DFT results

Crystal	System	Method	Remark	¹⁷O NMR quadrupolar coupling parameter C_Q [MHz]
underdense amorphous InGaZnO4 of density 5.53 g/cm³	O atom (bonded to 1 In, 1 Ga and 1 Zn; 2.73 Å from the defect) at an O vacancy holding one H (charge +1; as H on metal; the missing O was bonded to 3 In and 1 Ga; nearest metals Ga at 1.9 Å, In at 2.2 Å, In at 2.4 Å, In at 2.6 Å and Zn at 3.3 Å)	LAK on r²SCAN geometries	such values missed their lab check; a learned potential made the glass; includes a lasting rearrangement of the glass	4.78